DFT results

an a-Hf0.7Ta0.3O2.15/single-layer MoS2 stack was studied in r2SCAN with hybrid band edges (remark: a learned potential made the glass; this method failed its lab check), where its electron tunneling barrier equals 1.835 eV and its hole tunneling barrier equals 1.841 eV.
Within r2SCAN+rVV10, a cubic LaRh2(110)/rhombohedral RbHoS2(10-11) stack is found to have a shortest interatomic distance across the interface of 2.27 Å and an interfacial dipole shift of 1.41 eV.
Pt3Ga on ZnO(10-10) was studied in r2SCAN with HSE06 band edges (remark: this method failed its lab check), where its Schottky barrier height for electrons equals 0.24 eV and its Schottky barrier height for holes equals 2.26 eV.
Within r2SCAN+rVV10, Fm-3m Co2MnSi(111) on Fm-3m CoSi2(111) is found to have a W_sep of 6.42 J m⁻², a shortest interatomic distance across the interface of 2.28 Å and a work function of the film minus that of the substrate of -1.67 eV.
tetragonal AgInS2(101) deposited on chalcopyrite MgGeP2(101) was studied in r2SCAN+rVV10 with HSE06 band edges (remark: this method missed its lab check), where its valence-band edge of the film above that of the substrate equals -0.02 eV and its conduction-band edge of the film above that of the substrate equals -0.65 eV.
hexagonal Co(0001) deposited on cubic CdS(110) was studied in r2SCAN+rVV10 with HSE06 band edges (remark: this method failed a lab check: a barrier's change between two metals on one substrate), where its Schottky barrier height for electrons equals -0.17 eV and its Schottky barrier height for holes equals 2.28 eV.
a VSi2/Si(100) Schottky contact, with Se segregated at the interface was studied in DFT (r2SCAN), where its interface energy equals 1.57 J m⁻².
an a-Hf0.6B0.4O1.8/4H-SiC stack was studied in dielectric-dependent PBE0 (remark: a learned potential made the glass), where its theoretical dielectric film band gap (Eg) equals 7.011 eV.
BaSnO3/Y0.5Bi0.5Al0.25Lu0.75O3 on Y0.5Bi0.5Al0.25Lu0.75O3(001) was studied in a dielectric-dependent hybrid+SOC (remark: this method failed a lab check: barrier for electrons), where its conduction-band edge of the second layer above that of the first layer equals 2.178 eV.
Fd-3m ZnGa2O4(100) on P-6m2 WN(10-12) was studied in r2SCAN+rVV10 (remark: carriers leaked into the film; an idealized interface; this method failed its lab check), where its inverse interface capacitance 1/Ci (ions relaxed) equals 0.4 m²/F and its relaxed-ion EOT penalty equals 0.1 Å.
Within r2SCAN with HSE06 band edges, a Be/N-terminated diamond(100) Schottky contact (remark: this method failed its lab check) is found to have a Schottky barrier height for electrons of 2.89 eV and a Schottky barrier height for holes of 2.41 eV.
an yttrium atom replacing titanium at the interface between Ti(0001) and the 4H-SiC(0001) substrate (3.05×10¹⁴ per cm²) was studied in DFT (r2SCAN) (remark: the contact is strongly strained; an idealized interface; this method failed its lab check on Si and Ge), where its segregation energy from bulk Ti equals 0.13 eV.